First-principles data

Formula & Symmetry & Functional & Result & experiment \\
\hline
Ga5P4As & R3m & B1WC & theoretical band gap 2.14 eV & GaP0.8As0.2 (alloy, F-43m): band gap = 2.06 eV (polycrystal, indirect, photovoltaic and luminescence) \\
orthorhombic CdP2 & - & DFT (LDA) & ΔE_f -0.11 eV per atom & - \\